Simulation summary

DFT (PBEsol) run on RuRhZnSn (F-43m), (110)-oriented surface, 8.7 Å film finished: computed energy band gap = 0.00 eV
SevenNet-l3i5 (machine-learned potential) run on YSeO₃F (P2₁/c) finished: ΔE_f = -2.39 eV per atom
hybrid DFT (HSE06) run on LiBeAs (P6₃mc), neutral antisite Be on the Li sublattice (Be_Li), 72-atom cell, from the pure elements (remark: doubtful: it includes the strain energy of another functional's geometry) finished: formation energy E_f = 3.17 eV
hybrid DFT (HSE06) run on La2Fe2CoPtB4 (C222) finished: Debye temperature (elastic) = 458.7 K
DFT (r2SCAN) run on Hf4GaAsN2 (P-6m2), (11-20) surface, 4.9 Å film finished: average distance from each atom to its closest neighbor = 2.287 Å, slab thickness between the outermost nuclei = 4.217 Å, smallest interatomic separation = 2.100 Å
PET-OMat-S (machine-learned potential) run on MoMnAs (F-43m), (110)-oriented surface, 11.9 Å film finished: surface energy σ = 1.81 J m-2
PET-MAD-S 1.6 (machine-learned potential) run on Sn₂SSe₃ (P3m1), In replacing Sn (In_Sn) (site 1 of 4), 1 in 12 (remark: doubtful: it includes the strain energy of another functional's geometry) finished: ΔE_sub = 0.24 eV
DFT (r2SCAN) run on La₂Ni₃Si₂ (C2/m), (100)-oriented surface, 9.5 Å film finished: average distance from each atom to its closest neighbor = 2.482 Å, slab thickness between the outermost nuclei = 8.316 Å, smallest interatomic separation = 2.240 Å
hybrid DFT (HSE06) run on YAu₈Al₂ (C2/m) finished: DOS within ~0.4 eV of E_F = 0.228 states/eV per atom
AM05 run on Rh₂AgSn₂ (P4/mbm), (101)-oriented surface, 11.4 Å film finished: work function = 4.14 eV
HISS run on PdAuAg6 (P-6m2), Cu substituting for Au, 1 in 6 finished: DOS within ~0.4 eV of E_F = 0.209 states/eV per atom
hybrid DFT (HSE06) run on YRh₂As₂ (P4/nmm), (100)-oriented surface, 8.3 Å film finished: DOS within ~0.2 eV of E_F = 0.280 states/eV per atom